First-principles data

Crystal  Case  Method  Remark  Core-level Ru 3d5/2 binding energy (from the Fermi level, calibrated to one measured line) [eV]  Core-level Ru 3d5/2 binding-energy shift (relative to the substrate's own line) [eV]
(2×2)-O/Ru(0001) (0.25 ML, hcp hollow)  surface Ru atom (bonded to 9 Ru, and to Cl of the adsorbate; 1.2 Å below the adsorbate-free surface's top heavy atom) beside intact adsorbed WOCl4, 0.99 nm⁻² coverage  RPBE ΔSCF on r²SCAN+rVV10 geometries  its lab check passed, but had no case like this; at best metastable, as a reacted form is lower  279.67  -0.33